Simulation summary

## FeNiPt2 (Pmmm, #47)
r2SCAN results
bulk modulus K: 224 GPa

## PbPd(IO3)4 (P1)
r2SCAN results
stiffness matrix element C24: 2.5 GPa
stiffness matrix element C25: 0.6 GPa
stiffness matrix element C26: -2.8 GPa
stiffness matrix element C34: 1.6 GPa
stiffness matrix element C35: 5.0 GPa
stiffness matrix element C36: -1.7 GPa

## ReSbO2F8 (P21/c, #14)
r2SCAN+rVV10 results
mean Bader basin volume V_Bader of Re: 9.3 Å^3
mean Bader basin volume V_Bader of Sb: 8.2 Å^3
mean Bader basin volume V_Bader of O: 14.9 Å^3
mean Bader basin volume V_Bader of F: 14.1 Å^3

## Rb2CaCdSb2 (Ibam, #72)
r2SCAN+rVV10 results
enthalpy of formation: -0.76 eV atom⁻¹

## Rb3Ce2PuSe6 (C2/m, #12)
r2SCAN+rVV10 shifted to the HSE06 gap results
refractive index along c* at a wavelength of 589 nm: 2.04
real part of the refractive index for E ∥ b at 589 nm: 2.18
index of refraction along a at a wavelength of 589 nm: 2.19

## ZnSnSbAs (I212121)
r2SCAN+rVV10 results
shear elastic modulus: 30.1 GPa
E: 76.6 GPa
Poisson's ratio: 0.27
density: 5.66 g cm⁻³
B: 56.1 GPa
universal elastic anisotropy (AU): 0.55

## ScMgNiRu (F-43m)
r2SCAN results
interband ε2 at 3 eV: 12
interband ε2 at 5 eV: 7.7

## C2H9N5O7 (P-1, #2)
r2SCAN+rVV10 results
occupation n_2p per C atom: 2.5
barycentre of the filled part of the C 2p band referenced to the valence band edge Ev: -5.69 eV
occupation n_1s per H atom: 0.5
barycentre of the filled part of the H 1s band referenced to the valence band edge Ev: -7.54 eV
occupation n_2p per O atom: 4.5
barycentre of the filled part of the O 2p band referenced to the valence band edge Ev: -3.75 eV

## GdBi3O4Br4 (P4mm, #99)
HSE06 results
theoretical bandgap: 2.92 eV

## SrRu2Sn2B (P4/mmm, #123)
r2SCAN results
occupation n_4d per Ru atom: 7.5
normalized first moment of the occupied Ru 4d projected density of states about EF: -2.98 eV
occupation n_5s per Sn atom: 1.4
normalized first moment of the occupied Sn 5s projected density of states about EF: -8.33 eV
occupation n_5p per Sn atom: 2.8
normalized first moment of the occupied Sn 5p projected density of states about EF: -3.43 eV

## Ag2CuBr4 (I-42m)
r2SCAN+rVV10 results
in-plane electron effective mass m*ab: 7.7 m0
effective mass of electrons along the crystallographic c axis: 21 m0

## NpTaO4 (P2/c, #13)
r2SCAN+U results
mean Bader effective charge QB of Np: 2.25 e
mean Bader effective charge QB of Ta: 2.95 e
mean Bader effective charge QB of O: -1.30 e